Computed values

A Si dangling bond (backed by two Si and one Ge, a centre of the Pb family) with added Cl near the interface of SiO2 on Si0.5Ge0.5(001) strained to Si (0.9 Å into the Si0.5Ge0.5 from interface 1) was studied in DFT (r2SCAN) (remark: one site in one model; the site was built around H, so may be tight; a lower structure may be missing; not checked against measurements), where its binding energy (positive if bound) relative to a free Cl atom (charge 0 before and after) equals 3.95 eV, its binding energy (positive if bound) relative to a free Cl atom (Fermi level at the VBM of Si0.5Ge0.5) equals 3.95 eV, its binding energy (positive if bound) relative to a free Cl atom (Fermi level at mid-gap of Si0.5Ge0.5) equals 3.84 eV and its binding energy (positive if bound) relative to a free Cl atom (Fermi level at the CBM of Si0.5Ge0.5) equals 3.63 eV.

a Ge dangling bond (backed by three O) with added Cl near the interface of GeO2 on Ge(001) (3.6 Å into the amorphous GeO2 from interface 2) was studied in HISS (remark: one site in one model; the site was built around H, so may be tight; a lower structure may be missing; not checked against measurements), where its binding energy (positive if bound) relative to a free Cl atom (Fermi level at the VBM of Ge) equals 3.41 eV and its binding energy (positive if bound) relative to a free Cl atom (Fermi level at the CBM of Ge) equals 3.50 eV.